Computed values

RPBE on rescaled r2SCAN geometries gives the bound P–vacancy pair, with the vacancy on the Ir site, in cubic Al1 Ir1 in Pm-3m (P coordination: 8 Al + 6 Ir) (remark: not checked against measurements; the real crystal is probably full of vacancies, unlike this ideal one; the small cell strains the interstitial, raising its energy) an interstitial P–vacancy binding energy without zero-point correction (positive = attractive) of 3.48 eV and an energy released when the vacancy captures an interstitial P atom (positive if exothermic, with r²SCAN zero-point correction) of 3.52 eV.
PBEsol on rescaled r2SCAN geometries predicts that P trapped at a vacancy in Ir in Fm-3m (P next to 12 Ir) (remark: not checked against measurements; the small cell strains the interstitial, raising its energy) has an interstitial P–vacancy binding energy without zero-point correction (positive = attractive) of 4.28 eV and an energy released when the vacancy captures an interstitial P atom (positive if exothermic, with r²SCAN zero-point correction) of 4.35 eV.
PBEsol on rescaled r2SCAN geometries predicts that the bound vacancy–phosphorus pair in cubic Cu in Fm-3m (P adjacent to 12 Cu) (remark: not checked against measurements) has an interstitial P–vacancy binding energy without zero-point correction (positive = attractive) of 3.67 eV and an energy released when the vacancy captures an interstitial P atom (positive if exothermic, with r²SCAN zero-point correction) of 3.70 eV.
r2SCAN+rVV10 on rescaled r2SCAN geometries predicts that the bound P–vacancy pair, with the vacancy on the Si site, in orthorhombic Si2 Ti1 in Fddd (P coordination: 5 Ti + 9 Si) (remark: not checked against measurements; a lower, broken-up form of the interstitial isn't counted) has an interstitial P–vacancy binding energy without zero-point correction (positive = attractive) of 5.31 eV and an energy released when the vacancy captures an interstitial P atom (positive if exothermic, with r²SCAN zero-point correction) of 5.32 eV.
PBEsol on rescaled r2SCAN geometries predicts that P trapped at a vacancy of Al in Al3Sc in Pm-3m (P next to 4 Sc and 8 Al) (remark: not checked against measurements) has an interstitial P–vacancy binding energy without zero-point correction (positive = attractive) of 3.32 eV and an energy released when the vacancy captures an interstitial P atom (positive if exothermic, with r²SCAN zero-point correction) of 3.35 eV.
RPBE on rescaled r2SCAN geometries predicts that P trapped at a vacancy of Al in RuAl in Pm-3m (P next to 8 Ru and 6 Al) (remark: not checked against measurements; the lone vacancy reconstructs, with one Ru atom moved from its own site to a site of Al) has an interstitial P–vacancy binding energy without zero-point correction (positive = attractive) of 6.32 eV and an energy released when the vacancy captures an interstitial P atom (positive if exothermic, with r²SCAN zero-point correction) of 6.37 eV.
r²SCAN predicts that the bound P–vacancy pair, with the vacancy on the Si site, in orthorhombic Ni1 Si1 in Pnma (P coordination: 6 Ni + 2 Si) (remark: not checked against measurements) has an interstitial P–vacancy binding energy without zero-point correction (positive = attractive) of 4.30 eV and a binding energy Eb between the vacancy and the P interstitial (zero-point vibrations included, positive if binding is favourable) of 4.30 eV.
PBEsol on rescaled r2SCAN geometries gives the bound vacancy–phosphorus pair in hexagonal Ru in P63/mmc (P adjacent to 12 Ru) (remark: not checked against measurements; the small cell strains the interstitial, raising its energy) an interstitial P–vacancy binding energy without zero-point correction (positive = attractive) of 6.39 eV and an energy released when the vacancy captures an interstitial P atom (positive if exothermic, with r²SCAN zero-point correction) of 6.46 eV.
r²SCAN predicts that the bound vacancy–phosphorus pair in cubic W in Im-3m (P adjacent to 14 W) (remark: not checked against measurements) has an interstitial P–vacancy binding energy without zero-point correction (positive = attractive) of 7.93 eV and a binding energy Eb between the vacancy and the P interstitial (zero-point vibrations included, positive if binding is favourable) of 8.00 eV.